crystal  theory  remark  result
Mo-ended MoC(0001) (tungsten carbide structure) with a Pd(001) overlayer  r2SCAN+rVV10  -  work of separation 5.14 J/m²; work of adhesion (at most twice the metal's surface energy) 4.20 J/m²; contact angle 0 degrees; spacing 2.09 Å
YMg(110) [Pm-3m] on NiSi3P4(102) [I-42m]  r2SCAN+rVV10  this method failed a lab check: work of separation  work of separation 2.71 J/m²
Ti2N(110) (anti-rutile structure) with a Sc(0001) overlayer  r2SCAN+rVV10  -  work of separation 3.15 J/m²; work of adhesion (at most twice the metal's surface energy) 3.00 J/m²; contact angle 0 degrees; spacing 1.73 Å
CuGaS2(110) [I-42d] on Rb2CaH4(001) [I4/mmm]  r2SCAN+rVV10  -  work of separation 0.46 J/m²; shortest distance across 1.58 Å; interface dipole 1.55 eV
AlInN2(110) [Pmc21] [wurtzite (10-10)] on SrZn2As2(10-11) [P-3m1]  r2SCAN+rVV10  -  work of separation 1.37 J/m²; shortest distance across 1.95 Å; interface dipole 0.32 eV
Pnma Ni2Si(100) on Pm-3m ErMg(110)  r2SCAN+rVV10  -  work of separation 3.76 J/m²; shortest distance across 2.47 Å; contact potential 0.71 eV
HfSe3(001) [P21/m] on GdAlO3(001) [Pnma]  r2SCAN+rVV10  -  work of separation 0.48 J/m²; shortest distance across 3.25 Å; interface dipole -0.56 eV
P42/mmc PtS(100) on P-62m CaAgAs(0001)  r2SCAN+rVV10  -  work of separation 1.94 J/m²; shortest distance across 2.41 Å; interface dipole 2.36 eV
Bi2O2Se(103) [I4/mmm] on BaTiO3(010) [Amm2]  r2SCAN+rVV10  -  work of separation 1.15 J/m²; shortest distance across 1.85 Å; interface dipole 0.17 eV
Sr-ended SrVO3(001) (cubic perovskite structure) with a Ta(110) overlayer  r2SCAN+rVV10  this method failed its lab check  work of separation 1.86 J/m²; work of adhesion (at most twice the metal's surface energy) 1.86 J/m²; contact angle 110 degrees
SrCaSi(100) [Pnma] on P(010) [Cmce]  r2SCAN+rVV10  -  work of separation 0.87 J/m²; shortest distance across 2.93 Å; interface dipole -2.06 eV
YCrO3(001) [Pnma] on Ga2AsP(100) [P-4m2] [zincblende (110)]  r2SCAN+rVV10  -  work of separation 1.55 J/m²; shortest distance across 1.97 Å; interface dipole -1.25 eV
Zr2N2S(0001) [P63/mmc] on TaVO5(010) [Pnma]  r2SCAN+rVV10  -  work of separation 0.89 J/m²; shortest distance across 2.03 Å; interface dipole -0.88 eV
Ta2C(10-10) [P-3m1] on ScAlN2(100) [Pmc21] [wurtzite (11-20)]  r2SCAN+rVV10  this method failed a lab check: work of separation  work of separation 2.97 J/m²
NbB(111) (CrB structure) with a Sb(0001) overlayer  r2SCAN+rVV10  -  work of separation 1.46 J/m²; contact angle 0 degrees; spacing 2.13 Å
InGaAs2(100) [P-4m2] [zincblende (110)] on MnO(100) [Fm-3m]  r2SCAN+rVV10  -  work of separation 0.63 J/m²; shortest distance across 2.24 Å; interface dipole 0.79 eV